Simulation summary

transition-state theory on RPBE//r²SCAN+rVV10 gives the etch step (*Si)SiF3 + HF(g) → *SiH + SiF4(g) (HF breaking the last Si-Si back bond; once the site has reacted with 2 F2) on Si(100)-(2×1):F with one F on each dimer atom (in-plane supercell area: 1.18 nm2) (remark: r2SCAN+rVV10 missed its lab check on barriers) a log10 of the rate of crossing the barrier in s⁻¹ (from the gas at 1 Torr, per free site, 25 °C) of -26.3, a log10 of the rate of crossing the barrier in s⁻¹ (from the gas at 1 Torr, per free site, 250 °C) of -14.0 and a log10 of the rate of crossing the barrier in s⁻¹ (from the gas at 1 Torr, per free site, 600 °C) of -7.3.

transition-state theory on HSE06-D3(BJ)//r²SCAN+rVV10 predicts that the reaction O-Hf(MeCp)2(OMe)* + H2S → O-Hf(MeCp)2(SH)* + MeOH (co-reactant's ligand exchange; following O-H* + Hf(MeCp)2Me(OMe) → O-Hf(MeCp)2(OMe)* + CH4; the grafted Hf is bonded to one O of the surface) on SiO2(101) surface (α-cristobalite) bearing 4.9 OH/nm² as single silanols (1.63 nm² simulation cell) (remark: r2SCAN+rVV10 missed its lab check on barriers; a higher saddle may lie on the way) has a log10 of the rate of crossing the barrier in s⁻¹ (from the gas at 1 Torr, per free site, 100 °C) of -6.5, a log10 of the rate of crossing the barrier in s⁻¹ (from the gas at 1 Torr, per free site, 200 °C) of -4.7, a log10 of the rate of crossing the barrier in s⁻¹ (from the gas at 1 Torr, per free site, 300 °C) of -3.4, a log10 of the rate of crossing the barrier in s⁻¹ (from the gas at 1 Torr, per free site, 400 °C) of -2.5, a log10 of the rate constant of crossing the barrier in s⁻¹ (from the adsorbed state, 100 °C) of -2.6 and a log10 of the rate constant of crossing the barrier in s⁻¹ (from the adsorbed state, 200 °C) of 0.5.